DFT results

Calculations on Mg on Hf's site next to Sc on Hf's site in monoclinic HfO2 in P21/c (charge 0, spin 1/2, about C1 symmetry, nucleus: O with 1 O at 1.33 Å, 1 Mg at 2.28 Å and 1 Hf at 2.31 Å, 1.33 Å from the atom with the most spin) with DD-PBE0 on HSE06 geometries yield an isotropic part of the ¹⁷O hyperfine tensor of -37.2 MHz, a ¹⁷O dipolar hyperfine coupling T (A∥ = a_iso + 2T) of -77.0 MHz and a spin-up minus spin-down electron count in the atom's Voronoi cell of 0.429 electrons.